Simulation summary

## Hf2TaMoSi2 (space group Pmn21), neutral Hf vacancy (9-fold site), 24-atom cell, from the pure elements
SCAN+rVV10 results
remark: doubtful: it includes the strain energy of another functional's geometry
defect formation enthalpy ΔH$_{f}$: 5.21 eV

## tetragonal BaPdRhGe$_{2}$ (space group I$\bar{4}$m2, #119), neutral Ge antisite on the Rh site, 25-atom supercell, referenced to the pure elements
PET-OMAD-S (machine-learned potential) results
remark: doubtful: it relaxed to a cell whose proportions differ from the given one's by over 8%
defect formation enthalpy ΔH$_{f}$: 0.84 eV

## monoclinic FeMn$_{2}$S$_{4}$ (space group Cm, #8), neutral Mn vacancy (4-fold site), 28-atom supercell, referenced to the pure elements
PBEsol results
defect formation enthalpy ΔH$_{f}$: 0.84 eV

## Hf2TiInN (space group P4/mmm), neutral Hf-on-Ti antisite, 30-atom cell, from the pure elements
PBEsol results
defect formation enthalpy ΔH$_{f}$: 0.52 eV

## HfSeH2 (space group R-3m), neutral Li interstitial, 32-atom cell, from the pure elements
HSE06+D3(BJ) results
remark: doubtful: it includes the strain energy of another functional's geometry
defect formation enthalpy ΔH$_{f}$: -1.47 eV

## trigonal ordered Sn$_{6}$Ge$_{0.5}$Si$_{0.5}$O$_{8}$ (space group P3m1, #156), neutral Sn vacancy (site 3 of 4), 30-atom supercell, referenced to the pure elements
SevenNet-l3i5 (machine-learned potential) results
defect formation enthalpy ΔH$_{f}$: 2.70 eV

## Sn6Sb2TeSe3 (space group P-1), neutral Sb interstitial, 36-atom cell, from the pure elements
PET-OMat-S (machine-learned potential) results
defect formation enthalpy ΔH$_{f}$: 1.08 eV

## monoclinic InGa$_{4}$AlSb$_{6}$ (space group Pm, #6), neutral Sb antisite on the Ga site (site 2 of 4), 24-atom supercell, referenced to the pure elements
r2SCAN+D4 results
remark: doubtful: it includes the strain energy of another functional's geometry
defect formation enthalpy ΔH$_{f}$: 1.81 eV

## MoReS4, neutral Mo vacancy (site 1 of 2) in a sheet, 36-atom cell, from the pure elements
MACE-MPA-0 (machine-learned potential) results
defect formation enthalpy ΔH$_{f}$: 4.99 eV

## hcp Hf, neutral interstitial Hf, 36-atom supercell, referenced to the pure elements
PET-OMAD-S (machine-learned potential) results
defect formation enthalpy ΔH$_{f}$: 4.26 eV

## Ca2ZnSn (space group P4/mmm), neutral Sn vacancy, 32-atom cell, from the pure elements
optB88-vdW results
remark: doubtful: it includes the strain energy of another functional's geometry
defect formation enthalpy ΔH$_{f}$: 1.61 eV

## Au6In2Sn (space group C2/m), neutral In vacancy, 27-atom cell, from the pure elements
PET-OMat-S (machine-learned potential) results
defect formation enthalpy ΔH$_{f}$: 0.93 eV

## tetragonal Ba$_{3}$In$_{2}$O$_{4}$S$_{2}$ (space group I4/mmm, #139), neutral S vacancy, 33-atom supercell, referenced to the pure elements
PBEsol results
defect formation enthalpy ΔH$_{f}$: 2.27 eV

## monoclinic ordered Cd$_{0.875}$Hg$_{0.125}$S$_{0.875}$Se$_{0.125}$ (space group Cm, #8), neutral Cd vacancy (site 2 of 5), 32-atom supercell, referenced to the pure elements
HSE06 results
remark: doubtful: it includes the strain energy of another functional's geometry
defect formation enthalpy ΔH$_{f}$: 5.00 eV

## rhombohedral ScZrPSe (space group R3m, #160), neutral P antisite on the Se site, 52-atom supercell, referenced to the pure elements
r2SCAN+D3(BJ) results
defect formation enthalpy ΔH$_{f}$: 0.54 eV

## ScMnAlS4 (space group Imma), neutral Sc vacancy, 28-atom cell, from the pure elements
r2SCAN+rVV10 results
defect formation enthalpy ΔH$_{f}$: 7.31 eV